amorphous SiO2 with 4.1 OH per nm², etch step (*O)2SiF2 + CH3F(g) → (*O)SiF3 + *OCH3 (CH3F breaking the Si-O back bond; once the site has reacted with 1 HF), at the Si that starts bonded to F at 1.57, F at 1.58, O at 1.60 and O at 1.61 Å, whose 1.61 Å bond breaks, 1.45 nm² cell by transition-state theory on HSE06-D3(BJ)//r2SCAN+rVV10 (remark: r2SCAN+rVV10 missed its lab check on barriers; one patch of a glass that a learned potential made; one site of one small amorphous model; the surface is metastable, as it has a lower form) → log10 of the elementary-step rate per free surface site in s⁻¹ from the gas at p = 1 Torr and T = 25 °C -35.7, log10 of the elementary-step rate per free surface site in s⁻¹ from the gas at p = 1 Torr and T = 250 °C -19.7, log10 of the elementary-step rate per free surface site in s⁻¹ from the gas at p = 1 Torr and T = 600 °C -10.9, log10 of the elementary-step rate constant in s⁻¹ from the adsorbed state at T = 25 °C -31.0, log10 of the elementary-step rate constant in s⁻¹ from the adsorbed state at T = 250 °C -12.8, log10 of the elementary-step rate constant in s⁻¹ from the adsorbed state at T = 600 °C -3.1
chlorine-passivated silicon (001) surface with 2×1 periodicity, reaction PH3(g) + Cl* → PH2* + HCl(g) (exchange with a surface group; the two bonds swap partners) at a surface Si atom, 2.36 nm² cell by transition-state theory on rev-vdW-DF2//r2SCAN+rVV10 (remark: not checked against measurements) → common logarithm of the barrier-crossing frequency per free site, in s⁻¹, from the gas at 1 Torr and 400 °C -3.8, common logarithm of the barrier-crossing frequency per free site, in s⁻¹, from the gas at 1 Torr and 600 °C -2.4, common logarithm of the barrier-crossing frequency per free site, in s⁻¹, from the gas at 1 Torr and 800 °C -1.4, common logarithm of the barrier-crossing frequency per free site, in s⁻¹, from the gas at 1 Torr and 1000 °C -0.7
hydrogen-passivated silicon (001) surface with 2×1 periodicity, reaction Ge2H6(g) + H* → GeH3* + GeH4(g) (exchange with a surface group; the molecule's Ge atom gives one of its own H atoms to the leaving group, and takes the surface's) at a surface Ge atom next to Si, 2.36 nm² cell by transition-state theory on ωB97M-V//r2SCAN+rVV10 (remark: not checked against measurements) → common logarithm of the barrier-crossing frequency per free site, in s⁻¹, from the gas at 1 Torr and 400 °C -7.1, common logarithm of the barrier-crossing frequency per free site, in s⁻¹, from the gas at 1 Torr and 600 °C -4.6, common logarithm of the barrier-crossing frequency per free site, in s⁻¹, from the gas at 1 Torr and 800 °C -3.1, common logarithm of the barrier-crossing frequency per free site, in s⁻¹, from the gas at 1 Torr and 1000 °C -2.0, log10 k_ads→TS (k in s⁻¹) at 400 °C 0.5, log10 k_ads→TS (k in s⁻¹) at 600 °C 3.6